Simulation summary

Formula	Symmetry	System	Method	Remark	Result
TiN (titanium nitride)	Fm3̄m	open-type step running in the [112̄] direction on the (111) facet with titanium termination, monolayer-high unreconstructed step from the (243) vicinal surface, terrace width 8.9 Å, most stable edge termination in PBEsol for μ midway between the elemental limits, lowest-coordinated edge atom Ti (CN 3), N excess of 1 per step period over bulk plus terraces	DFT-PBEsol	the same calculation in r2SCAN+rVV10 missed its lab check; the unreconstructed terrace may be unstable against steps	step formation energy per period (chemical potentials midway between the pure elements' limits) -945 meV; step formation energy per length (chemical potentials midway between the pure elements' limits) -183.2 meV/Å; step formation energy per period (Ti-rich, at pure Ti's chemical potential) 998 meV; step formation energy per period (N-rich, at pure N's chemical potential) -2888 meV
Ni (nickel)	Fm3̄m	open [112̄] step on the (111) surface, non-reconstructed (465) vicinal slab, 1 ML step height, 12.2 Å terrace width	LDA on rescaled PBEsol geometries	the same calculation in r2SCAN+rVV10 missed its lab check	step formation energy per period 905 meV; step formation energy per length 215.7 meV/Å
Co (cobalt)	P6₃/mmc	step running along [1̄21̄0] that results from misorientation towards (0001) on the (101̄1) surface, (202̄3) vicinal slab, no reconstruction, step height 1 layer, terrace width 10.0 Å, short first interlayer spacing on the terrace, second-lowest-energy step-edge termination (PBEsol), minimum coordination number 7 at Co	r2SCAN+rVV10 on rescaled PBEsol geometries	this method missed its lab check; a single point with large forces left, so relaxing it would change the energy; depends on the convention for the terraces' area, here their perpendicular projection	step formation energy per period 281 meV; step formation energy per length 113.8 meV/Å